Calculated properties

Within r2SCAN+rVV10, Sr4InN in Cmcm, no. 63 is found to have a mean atoms-in-molecules (AIM) charge on Sr of 1.18 e, a mean atoms-in-molecules (AIM) charge on In of -2.68 e and a mean atoms-in-molecules (AIM) charge on N of -2.05 e.

Within r2SCAN+rVV10, YScTe in P4/nmm is found to have a logarithmic derivative of the magnetic moment with respect to volume of 0.56 and a B of 73.2 GPa.

CaPtAl4Ge2 in R-3m, no. 166 was studied in r2SCAN, where its (ρλ)_max (worst transport axis) equals 35.8 ×10⁻¹⁶ Ω m².

Within HSE06, Cs3Na3CdCl8 in R-3m is found to have a calculated VBM–CBM gap of 5.36 eV.

Within r2SCAN, K3RuO3 in Cmcm, no. 63 is found to have an electron effective mass of 26.00 mₑ.

ScMgPd4Ga2 in P4/mmm, no. 123 was studied in r2SCAN, where its orbital-resolved DOS at EF for Sc 3d (eV⁻¹ per Sc atom) equals 0.62, its orbital-resolved DOS at EF for Pd 4d (eV⁻¹ per Pd atom) equals 0.28, its orbital-resolved DOS at EF for Ga 4s (eV⁻¹ per Ga atom) equals 0.076 and its orbital-resolved DOS at EF for Ga 4p (eV⁻¹ per Ga atom) equals 0.63.

Within r2SCAN+rVV10, CaLa2SbN in P4/mmm, no. 123 is found to have an unscreened Drude ħω_p of 4.40 eV, a minimum principal-axis bare plasma energy ħω_p,min of 4.31 eV, a ħω of the lowest plasmon of 1.95 eV, a width of the transparent region above the plasmon frequency of 0.00 eV, a total solar absorptance of an opaque surface of 52 % and a luminous transmittance T_lum for a 10 nm thin film of 77 %.

Within r2SCAN, InOF in Fddd, no. 70 is found to have an In 5s PDOS per atom integrated over occupied states of 0.5, a centre of gravity of the occupied In 5s states with respect to the top of the valence band of -4.79 eV, an In 5p PDOS per atom integrated over occupied states of 0.6, a centre of gravity of the occupied In 5p states with respect to the top of the valence band of -3.25 eV, an O 2p PDOS per atom integrated over occupied states of 4.9 and a centre of gravity of the occupied O 2p states with respect to the top of the valence band of -1.94 eV.

Within r2SCAN, θ-Ni2Si is found to have a volume-normalized absorption cross section of a small nanosphere in water (400–700 nm) of 22 μm²/μm³ and a volume-normalized absorption cross section of a small nanosphere in water (700–1350 nm) of 6.5 μm²/μm³.

monoclinic perovskite BiMnO3 in C2/c, no. 15 was studied in r2SCAN+U, where its bulk modulus B0 equals 105 GPa.

Np(HPO3)2 in C2/m, no. 12 was studied in r2SCAN+rVV10 shifted to the HSE06 gap, where its refractive index along the c axis at 589 nm equals 1.65, its b-axis refractive index at 589 nm equals 1.72 and its a-axis refractive index at 589 nm equals 1.73.

Within r2SCAN, Y3Mn2Fe7 in R-3m, no. 166 is found to have a minimum Fe–Fe interatomic distance of 2.56 Å, a NN Mn–Fe separation of 2.57 Å, a NN Y–Fe separation of 2.99 Å and a NN Y–Mn separation of 3.02 Å.

Within r2SCAN, Ru-99 Mossbauer data on GeRuSe in Pmn21, no. 31 is found to have a Ru IS vs. Ru metal of -0.47 mm/s, a Ru quadrupole coupling constant of 1.10 mm/s, a Ru-site Vzz of 14.2 ×10²¹ V/m² and a ηQ(Ru) of 0.90.

C13H13CuN3O3 in P21, no. 4 was studied in r2SCAN+rVV10, where its bulk modulus B0 equals 13 GPa.

Within r2SCAN, WFeRhIr in I-4m2 is found to have a bandgap calculated with spin–orbit coupling (SOC) of 0.00 eV.

Within r2SCAN, SrMgAg2Au4 in R-3m, no. 166 is found to have an orbital-resolved DOS at EF for Sr 4d (eV⁻¹ per Sr atom) of 0.55, an orbital-resolved DOS at EF for Ag 4d (eV⁻¹ per Ag atom) of 0.046 and an orbital-resolved DOS at EF for Au 5d (eV⁻¹ per Au atom) of 0.049.

Within r2SCAN+rVV10, IrAsTe4 in P2/m, no. 10 is found to have an electronic density of states N(EF) with SO coupling of 0.43 per eV per atom.

Pt5CuSi in P4/mmm, no. 123 was studied in r2SCAN, where its (ρλ)_max (worst transport axis) equals 8.65 ×10⁻¹⁶ Ω m².

Within r2SCAN, Ba2SmRuO6 in Fm-3m, no. 225 is found to have an average volume per atom of 15.1 A^3/atom.

Within r2SCAN+rVV10, rock salt ErSb in Fm-3m, no. 225 is found to have an electronic density of states N(EF) with SO coupling of 0.11 per eV per atom.

Within r2SCAN, TiTaAl in Pnma, no. 62 is found to have a (ρλ)_max (worst transport axis) of 30.3 ×10⁻¹⁶ Ω m².

Within r2SCAN, VMnAs in P4/nmm, no. 129 is found to have a magnetization M of 0.00 μB per atom.

Within r2SCAN+rVV10, Sr5Sb4 in Cmce, no. 64 is found to have a minimum Sb–Sb interatomic distance of 2.89 Å and a NN Sr–Sb separation of 3.31 Å.

Within r2SCAN, NaRhBi in P4/nmm is found to have a (ρλ)_max (worst transport axis) of 19.6 ×10⁻¹⁶ Ω m².

Within r2SCAN+rVV10, C18H17NO3S in P-1, no. 2 is found to have a C 2p PDOS per atom integrated over occupied states of 2.7, a centre of gravity of the occupied C 2p states with respect to the top of the valence band of -5.49 eV, a H 1s PDOS per atom integrated over occupied states of 0.6, a centre of gravity of the occupied H 1s states with respect to the top of the valence band of -6.09 eV, an O 2p PDOS per atom integrated over occupied states of 4.3 and a centre of gravity of the occupied O 2p states with respect to the top of the valence band of -4.58 eV.

BaSr2Sc2O6 in I4/mmm, no. 139 was studied in HSE06, where its calculated VBM–CBM gap equals 3.36 eV.

Within r2SCAN, PdAgZn6 in P-6m2, no. 187 is found to have a CIELAB lightness L* of 77, an a* value of 22, a b* (CIELAB color) of -4 and a C* of 22.

Within r2SCAN shifted to the HSE06 gap, CdGaTaO5 in C2/c, no. 15 is found to have a refractive index in the long-wavelength limit of 2.02, an ε_inf of 4.07, a real part of the complex refractive index at 589 nm of 2.07, a long-wavelength Δn of 0.055, a birefringence at a wavelength of 589 nm of 0.060 and an Abbe number of 30.

Within r2SCAN, Ca4MgAg in F-43m, no. 216 is found to have an average volume per atom of 33.5 A^3/atom.

MgSb4Se7 in P-3m1, no. 164 was studied in r2SCAN+rVV10, where its average volume per atom equals 26.2 A^3/atom.

Within r2SCAN, Ti2VIr2CuAl2 in P-4m2, no. 115 is found to have a logarithmic derivative of the magnetic moment with respect to volume of 0.78 and a B of 194 GPa.

Within r2SCAN, BiMgO3 in P21/c is found to have an average QTAIM atomic volume of Bi of 15.1 Å^3, an average QTAIM atomic volume of Mg of 5.2 Å^3 and an average QTAIM atomic volume of O of 14.5 Å^3.